Computed values

Within r²SCAN+rVV10, the reaction PH2C(CH3)3(g) → PHC(CH3)3* + H* (dissociative adsorption) at two neighbouring rebonded atoms at a step's foot (bare Si and bare Si) on otherwise H-passivated Si(001)-2×1 surface with rebonded SB steps (A = 4.73 nm² per surface cell) is found to have a R(P-Si) in the transition-state geometry, new bond of 2.24 Å, a R(H-Si) in the transition-state geometry, new bond of 1.95 Å, a TS bond length of the P–H bond that is cleaved of 1.63 Å and a lower bound on the TS imaginary frequency of 656 1/cm.